Calculated properties

## zincblende AlN with 50% Sc cation substitution, fully relaxed, single Al24Sc24N48 SQS
HSE06 on r²SCAN+rVV10 geometries results
remark: not checked against measurements
highest filled level relative to the wurtzite phase's (aligned at the anions): -0.45 eV
lowest empty level relative to the wurtzite phase's (aligned at the anions): -0.34 eV

## sphalerite-type GaN with Li and Nb occupying 12.5% and 12.5% of the cation sublattice, respectively, fully relaxed, single Ga36Li6Nb6N48 SQS
HSE06 on r²SCAN+rVV10 geometries results
remark: not checked against measurements
highest filled level relative to the wurtzite phase's (aligned at the anions): -0.39 eV
lowest empty level relative to the wurtzite phase's (aligned at the anions): 0.30 eV

## zincblende Al0.83Sc0.17N with 16.7% Ga cation substitution, fully relaxed, single Al32Sc8Ga8N48 SQS
HSE06 on r²SCAN+rVV10 geometries results
remark: not checked against measurements
highest filled level relative to the wurtzite phase's (aligned at the anions): -0.17 eV
lowest empty level relative to the wurtzite phase's (aligned at the anions): -0.75 eV

## GaN in the NaCl (B1) structure containing 16.7% zinc and 16.7% zirconium on the metal sites, fully relaxed, single Ga32Zn8Zr8N48 SQS
HSE06 on r²SCAN+rVV10 geometries results
remark: not checked against measurements
highest filled level relative to the wurtzite phase's (aligned at the anions): 0.03 eV
lowest empty level relative to the wurtzite phase's (aligned at the anions): 0.14 eV

## layered hexagonal AlN co-doped with 16.7 cat% Mg and 16.7 cat% Zr, held flat, fully relaxed, single Al32Mg8Zr8N48 SQS
HSE06 on r²SCAN+rVV10 geometries results
remark: not checked against measurements
highest filled level relative to the wurtzite phase's (aligned at the anions): 0.60 eV
lowest empty level relative to the wurtzite phase's (aligned at the anions): -0.60 eV

## sphalerite-type Al0.75Sc0.25N with Ca and Zr occupying 4.17% and 4.17% of the cation sublattice, respectively, fully relaxed, single Al32Sc12Zr2Ca2N48 SQS
HSE06 on r²SCAN+rVV10 geometries results
remark: not checked against measurements
highest filled level relative to the wurtzite phase's (aligned at the anions): 0.12 eV
lowest empty level relative to the wurtzite phase's (aligned at the anions): -0.42 eV

## layered hexagonal (held flat) ZnO with Cd on 41.7% of the cation sites, stress-free, one quasi-random Zn28Cd20O48 cell
HSE06 on r²SCAN+rVV10 geometries results
remark: not checked against measurements
highest filled level relative to the wurtzite phase's (aligned at the anions): -0.01 eV
lowest empty level relative to the wurtzite phase's (aligned at the anions): 0.03 eV

## layered hexagonal (held flat) GaN with Er on 33.3% of the cation sites, stress-free, one quasi-random Ga32Er16N48 cell
HSE06 on r²SCAN+rVV10 geometries results
remark: not checked against measurements; 4f levels left out
highest filled level relative to the wurtzite phase's (aligned at the anions): 0.80 eV
lowest empty level relative to the wurtzite phase's (aligned at the anions): -0.09 eV

## B1-phase Zn0.67Mg0.33O with Ti occupying 2.08% of the cation sites and 2.08% of the cation sites vacant for charge compensation, fully relaxed, single Zn30Mg16TiO48 SQS
HSE06 on r²SCAN+rVV10 geometries results
remark: not checked against measurements
highest filled level relative to the wurtzite phase's (aligned at the anions): 0.04 eV
lowest empty level relative to the wurtzite phase's (aligned at the anions): 0.59 eV

## layered hexagonal GaN doped with 25 cat% Er, held flat, fully relaxed, single Ga36Er12N48 SQS
HSE06 on r²SCAN+rVV10 geometries results
remark: not checked against measurements; 4f levels left out
highest filled level relative to the wurtzite phase's (aligned at the anions): 0.78 eV
lowest empty level relative to the wurtzite phase's (aligned at the anions): -0.12 eV

## zinc blende AlN with Gd on 8.33% of the cation sites, stress-free, one quasi-random Al44Gd4N48 cell
HSE06 on r²SCAN+rVV10 geometries results
remark: not checked against measurements; 4f levels left out
highest filled level relative to the wurtzite phase's (aligned at the anions): -0.15 eV
lowest empty level relative to the wurtzite phase's (aligned at the anions): -0.81 eV

## layered hexagonal (held flat) AlN with Mg on 8.33% of the cation sites and Ti on 8.33% of the cation sites, stress-free, one quasi-random Al40Mg4Ti4N48 cell
HSE06 on r²SCAN+rVV10 geometries results
remark: not checked against measurements
highest filled level relative to the wurtzite phase's (aligned at the anions): 0.84 eV
lowest empty level relative to the wurtzite phase's (aligned at the anions): 0.13 eV

## GaN in the NaCl (B1) structure containing 6.25% zinc and 2.08% molybdenum on the metal sites, fully relaxed, single Ga44Zn3MoN48 SQS
HSE06 on r²SCAN+rVV10 geometries results
remark: not checked against measurements
highest filled level relative to the wurtzite phase's (aligned at the anions): -0.09 eV
lowest empty level relative to the wurtzite phase's (aligned at the anions): -0.03 eV

## layered hexagonal GaN doped with 25 cat% In, held flat, fully relaxed, single Ga36In12N48 SQS
HSE06 on r²SCAN+rVV10 geometries results
remark: not checked against measurements
highest filled level relative to the wurtzite phase's (aligned at the anions): 0.27 eV
lowest empty level relative to the wurtzite phase's (aligned at the anions): -0.01 eV

## zinc blende Al0.67Sc0.33N with Ge on 18.8% of the cation sites and compensating vacancies on 6.25% of the cation sites, stress-free, one quasi-random Al20Sc16Ge9N48 cell
HSE06 on r²SCAN+rVV10 geometries results
remark: not checked against measurements
highest filled level relative to the wurtzite phase's (aligned at the anions): 0.16 eV
lowest empty level relative to the wurtzite phase's (aligned at the anions): -0.46 eV

## layered hexagonal GaN co-doped with 8.33 cat% Ca and 8.33 cat% Zr, held flat, fully relaxed, single Ga40Ca4Zr4N48 SQS
HSE06 on r²SCAN+rVV10 geometries results
remark: not checked against measurements
highest filled level relative to the wurtzite phase's (aligned at the anions): 0.49 eV
lowest empty level relative to the wurtzite phase's (aligned at the anions): -0.06 eV

## zincblende AlN with 4.17% Er cation substitution, fully relaxed, single Al46Er2N48 SQS
HSE06 on r²SCAN+rVV10 geometries results
remark: not checked against measurements; 4f levels left out
highest filled level relative to the wurtzite phase's (aligned at the anions): -0.02 eV
lowest empty level relative to the wurtzite phase's (aligned at the anions): -1.05 eV

## zincblende ZnO with 33.3% Cd cation substitution, fully relaxed, single Zn32Cd16O48 SQS
HSE06 on r²SCAN+rVV10 geometries results
remark: not checked against measurements
highest filled level relative to the wurtzite phase's (aligned at the anions): 0.01 eV
lowest empty level relative to the wurtzite phase's (aligned at the anions): -0.11 eV

## sphalerite-structure AlN substituted with oxygen on 6.25% of the anion sites and compensating metal vacancies on 2.08% of the cation sites, Al47N45O3 periodic cell, no epitaxial constraint, relaxed lattice
HSE06 on r²SCAN+rVV10 geometries results
remark: not checked against measurements
highest filled level relative to the wurtzite phase's (aligned at the anions): 0.09 eV
lowest empty level relative to the wurtzite phase's (aligned at the anions): -1.08 eV

## rock-salt phase of AlN containing 6.25 at.% Be (cation basis) with a compensating N-site vacancy fraction of 2.08%, fully relaxed, single Al45Be3N47 SQS
HSE06 on r²SCAN+rVV10 geometries results
remark: not checked against measurements
highest filled level relative to the wurtzite phase's (aligned at the anions): 0.66 eV
lowest empty level relative to the wurtzite phase's (aligned at the anions): 0.08 eV

## sphalerite-type GaN with Mg and Si occupying 4.17% and 4.17% of the cation sublattice, respectively, fully relaxed, single Ga44Mg2Si2N48 SQS
HSE06 on r²SCAN+rVV10 geometries results
remark: not checked against measurements
highest filled level relative to the wurtzite phase's (aligned at the anions): 0.22 eV
lowest empty level relative to the wurtzite phase's (aligned at the anions): -0.19 eV

## zincblende AlN with 33.3% Nd cation substitution, fully relaxed, single Al32Nd16N48 SQS
HSE06 on r²SCAN+rVV10 geometries results
remark: not checked against measurements; 4f levels left out
highest filled level relative to the wurtzite phase's (aligned at the anions): -0.10 eV
lowest empty level relative to the wurtzite phase's (aligned at the anions): 0.03 eV

## layered hexagonal Ga0.75Sc0.25N doped with 2.08 cat% Gd, held flat, fully relaxed, single Ga35Sc12GdN48 SQS
HSE06 on r²SCAN+rVV10 geometries results
remark: not checked against measurements; 4f levels left out
highest filled level relative to the wurtzite phase's (aligned at the anions): 0.83 eV
lowest empty level relative to the wurtzite phase's (aligned at the anions): -0.09 eV

## AlN constrained to the flat-layered hexagonal structure with Sc (25% of total cations) progressively filling consecutive cation layers stacked along [0001], Al36Sc12N48 periodic cell, no epitaxial constraint, relaxed lattice
HSE06 on r²SCAN+rVV10 geometries results
remark: not checked against measurements
highest filled level relative to the wurtzite phase's (aligned at the anions): 0.97 eV
lowest empty level relative to the wurtzite phase's (aligned at the anions): 0.61 eV

## zincblende AlN with 25% B cation substitution, fully relaxed, single Al36B12N48 SQS
HSE06 on r²SCAN+rVV10 geometries results
remark: not checked against measurements
highest filled level relative to the wurtzite phase's (aligned at the anions): -0.15 eV
lowest empty level relative to the wurtzite phase's (aligned at the anions): -1.68 eV

## NaCl-type AlN with Y substituting 8.33% of the cations, fully relaxed, single Al44Y4N48 SQS
HSE06 on r²SCAN+rVV10 geometries results
remark: not checked against measurements
highest filled level relative to the wurtzite phase's (aligned at the anions): 0.72 eV
lowest empty level relative to the wurtzite phase's (aligned at the anions): -0.10 eV

## sphalerite-type AlN with Ca and V occupying 16.7% and 8.33% of the cation sublattice, respectively, fully relaxed, single Al36Ca8V4N48 SQS
HSE06 on r²SCAN+rVV10 geometries results
remark: not checked against measurements
highest filled level relative to the wurtzite phase's (aligned at the anions): 0.61 eV
lowest empty level relative to the wurtzite phase's (aligned at the anions): -0.48 eV

## layered hexagonal (held flat) AlN with In on 25% of the cation sites, stress-free, one quasi-random Al36In12N48 cell
HSE06 on r²SCAN+rVV10 geometries results
remark: not checked against measurements
highest filled level relative to the wurtzite phase's (aligned at the anions): 0.92 eV
lowest empty level relative to the wurtzite phase's (aligned at the anions): 0.24 eV

## zinc blende ZnO with Li on 8.33% of the cation sites and In on 8.33% of the cation sites, stress-free, one quasi-random Zn40Li4In4O48 cell
HSE06 on r²SCAN+rVV10 geometries results
remark: not checked against measurements
highest filled level relative to the wurtzite phase's (aligned at the anions): -0.05 eV
lowest empty level relative to the wurtzite phase's (aligned at the anions): -0.06 eV

## sphalerite-type Al0.67Sc0.33N with Mg and Hf occupying 8.33% and 8.33% of the cation sublattice, respectively, fully relaxed, single Al24Sc16Hf4Mg4N48 SQS
HSE06 on r²SCAN+rVV10 geometries results
remark: not checked against measurements
highest filled level relative to the wurtzite phase's (aligned at the anions): -0.04 eV
lowest empty level relative to the wurtzite phase's (aligned at the anions): -0.37 eV

## rock salt GaN with Mg on 4.17% of the cation sites and O on 4.17% of the anion sites, stress-free, one quasi-random Ga46Mg2N46O2 cell
HSE06 on r²SCAN+rVV10 geometries results
remark: not checked against measurements
highest filled level relative to the wurtzite phase's (aligned at the anions): 0.18 eV
lowest empty level relative to the wurtzite phase's (aligned at the anions): -1.01 eV

## AlN in the NaCl (B1) structure containing 8.33% magnesium and 8.33% silicon on the metal sites, fully relaxed, single Al40Mg4Si4N48 SQS
HSE06 on r²SCAN+rVV10 geometries results
remark: not checked against measurements
highest filled level relative to the wurtzite phase's (aligned at the anions): 0.50 eV
lowest empty level relative to the wurtzite phase's (aligned at the anions): 0.73 eV